First-principles data

## SiH$_2$I$_2$(ads) on clean Rh(111), coverage 1.01 per nm², reacted: split into SiH (on Rh), H (on Rh) and 2 × I (on Rh), 1 Si-H and 2 I-Si bonds opened
vdW-DF2 results
min. d(Si–Rh), adsorbate Si to surface Rh: 2.33 Å